We ran r2SCAN meta-GGA on V_Ge⁰ in SrMgZn2Ge2 [P-3m1] (supercell of 24 atoms) and found that its near-Fermi-level density of states (DOS, window half-width ≈ 0.4 eV) is 0.220 states/eV per atom.